We ran SCAN+rVV10 on AsBi3O4Se3 in Amm2 (remark: doubtful) and found that its conduction-band effective mass is 0.43 m₀.